## tantalum digermanide, (0001) thin film, roughly 9 angstroms thick
LDA results
work function Φ: 4.61 eV

## InVC2 (R3m), P substituting for C (next to 1 In and 3 V), 25% P
BLYP results
remark: doubtful: the moment doesn't fit the electron count, so bands are partly filled on this k-mesh
total spin magnetic moment of the cell: 0.806 μ_B
highest spin magnetic moment among all atomic sites: 0.502 μ_B

## Ge7Sn3 (Imm2)
PBE results
enthalpy of formation: 0.05 eV/atom

## In2NAs(100) (Pmn21, orthorhombic), 3.9 Å thick
r2SCAN results
ionization potential (IP): 5.33 eV

## HfTiSi2O8 (I-4m2, tetragonal)
PBE results
ε(0): 18.7

## LiPd4AgAl2 (R-3m, rhombohedral)
PBEsol results
density of states within about 0.4 eV of the Fermi energy: 0.367 states/eV per atom

## tin nitride (P31c, trigonal), V_N^× (site 4 of 4), 28-atom host supercell
WC results
remark: doubtful
total spin magnetic moment of the cell: 0.001 μ_B
highest spin magnetic moment among all atomic sites: 0.000 μ_B

## Ga2AlSb3(100) (Imm2, orthorhombic), 8.7 Å thick
rVV10 results
remark: doubtful: it includes the strain energy of another functional's geometry
surface energy per unit area: 0.62 J m-2

## SrLaI4, (001) thin film, roughly 9 angstroms thick
PBE results
a-axis length: 10.36 Å
unit-cell parameter b: 15.05 Å
mean distance to the closest neighbouring atom: 3.267 Å
thickness between the outermost atoms: 8.366 Å

## L10 CoPt(101), 13.1 Å thick
PET-OMat-S (machine-learned potential) results
surface energy per unit area: 1.70 J m-2

## Zr3SSe5 (Cm, monoclinic)
r2SCAN+D3(BJ) results
volume: 25.1 Å3/atom

## In6Al (C2/m), (100) surface, 5.8 Å film
PBE results
surface energy per unit area: 0.33 J m-2